Calculated properties

C on O's site with added F near the interface of amorphous SiO2 on amorphous InGaZnO4 (model 2) (2.0 Å into the amorphous InGaZnO4 from interface 1) was studied in DFT-HSE06 (remark: one site in one model; shallow levels aren't counted; includes a wider rearrangement of the stack), where its stable charge across the gap of amorphous InGaZnO4 equals 3 e.